Calculated properties

| Crystal | Space group | Case | Theory | Remark | Highest-frequency Γ mode without LO–TO splitting [1/cm] |
|---|---|---|---|---|---|
| CaCu2SiS4 | I-42m | - | PBEsol+U+D4 | without LO-TO splitting | 530 |
| CsLaTl2I6 | R3 | cell parameters taken from RbLaTl2I6 | DFT (PBEsol) | without LO-TO splitting | 131 |